Simulation summary

According to TASK on r2SCAN geometries, Si-substituted InAlP2 (P-4m2, 6.25% of Al atoms replaced, dopant density 6.8×10²⁰ cm⁻³) (ordered alloy, periodic array of neutral dopants, at the undoped r2SCAN lattice, no spin-orbit coupling) (remark: not checked against measurements) has an E_F − E_C (rigid-band approximation, undoped host at the same electron concentration) of 0.159 eV and a rigid-band density of states at the Fermi level of the undoped host at the same electron concentration of 4.7e+21 per eV per cm³.
At the TASK on r2SCAN geometries level, heavily doped BAs (F-43m) with 1.56% substitution of As by Te ([Te] = 5.7×10²⁰ cm⁻³) (periodic array of neutral dopants, at the undoped r2SCAN lattice, no spin-orbit coupling) (remark: not checked against measurements) shows an E_F − E_CBM of the pure host at equal electron concentration with a homogeneous compensating background charge of 0.205 eV.
According to r²SCAN, F-43m AlAs with [Te_As] = 1.4×10²¹ cm⁻³ (6.25% of As sites) (periodic array of neutral dopants, at the undoped r2SCAN lattice, no spin-orbit coupling) (remark: not checked against measurements) has an E_F − E_C (rigid-band approximation, undoped host at the same electron concentration) of 0.485 eV and a rigid-band density of states at the Fermi level of the undoped host at the same electron concentration of 5.2e+21 per eV per cm³.
According to TASK on r2SCAN geometries, heavily Sb-doped diamond (Fd-3m, doping concentration 1.4 × 10²¹ cm⁻³, 0.781% of C lattice sites) (periodic array of neutral dopants, at the undoped r2SCAN lattice, no spin-orbit coupling) (remark: not checked against measurements) has an E_F − E_C (rigid-band approximation, undoped host at the same electron concentration) of 0.281 eV and a rigid-band density of states at the Fermi level of the undoped host at the same electron concentration of 7.6e+21 per eV per cm³.